Calculated properties

At the DFT (PBE) level, Al₄P₂S₃ in P6̄m2 shows an electronic density of states near the Fermi level (within about 0.2 eV) of 0.196 states/eV per atom, a shear modulus (VRH average) of 22.49 GPa, a Hill-averaged Young's modulus of 61.70 GPa, an elastic stiffness constant C11 of 156.2 GPa, an elastic stiffness constant C12 of 81.09 GPa and an elastic stiffness constant C13 of 35.33 GPa.